3C-silicon carbide (F-43m, no. 216), Ag_C center, q = +3 by r²SCAN → interatomic separation r(Ag-Si) for the 4 Si atoms closest to Ag 2.31 angstrom, k_stretch(Ag–Si) for the 4 nearest Si atoms 10.3 eV/Å²